Calculated properties

Q: What does HISS give for ScHfMo4 (F-43m) (10 GPa)?
A: The electronic DOS in a window of about ±0.2 eV centered on the Fermi energy is 0.550 states/eV per atom.

Task: estimate the SevenNet-0+D3(BJ) (machine-learned potential) result for Sr3PbSe4 (P4/mmm).
Answer: volume per atom 29.8 Å³ per atom

Task: estimate the PET-OMAD-S (machine-learned potential) result for Sr2AuBi (Fm-3m).
Answer: Voigt–Reuss–Hill shear modulus 21.77 GPa, polycrystalline Young's modulus (Hill) 55.03 GPa, elastic tensor component C11 78.85 GPa, elastic tensor component C12 18.83 GPa, elastic tensor component C44 17.53 GPa and polycrystalline Poisson's ratio ν (Hill average) 0.264

Q: What does LDA give for Sc2IrAg (Fm-3m)?
A: The volume per atom is 17.0 Å³ per atom.

Q: What does N12 give for CuBC4N4 (copper(I) tetracyanoborate) (P-43m) (biaxial ε∥ = +1.2%, (111) plane)?
A: The volume per atom is 15.7 Å³ per atom.

Q: What does HSE give for Sn5ZnS3Se3 (R3) (on the lattice of Cd5ZnS3Se3)?
A: The calculated E_gap is 0.00 eV.

Task: estimate the r2SCAN+D3(BJ) result for H3OI (R3m).
Answer: minimum optical phonon frequency ω_min at the Γ point (imaginary modes negative) 150.7 cm^-1

Q: What does r²SCAN give for KNaLi2Be4SbP3 (Cm)?
A: The conduction-band effective mass is 0.70 m_0.

Q: What does PET-OMat-S (machine-learned potential) give for L12 CoPt3 (remark: without LO-TO splitting)?
A: The highest-frequency Γ mode without LO–TO splitting is 188 cm^-1.

Q: What does r2SCAN+D3(BJ) give for Y2RuZn2 (I4/mmm) (remark: doubtful)?
A: The electronic DOS in a window of about ±0.2 eV centered on the Fermi energy is 0.339 states/eV per atom.

Task: estimate the r2SCAN+SOC result for B19 TiAu (Pmma) (biaxial ε∥ = +0.5%, (001) plane).
Answer: magnetic moment 0.57 μB per atom

Q: What does r²SCAN give for MgGa2SiP4 (I-42m)?
A: The density ρ is 3.183 g/cm^3, the mean nearest-neighbour distance is 2.315 Å, the a is 5.560 Å, the c is 10.66 Å and the P-site bond length averaged over the 4 nearest neighbours is 2.378 Å.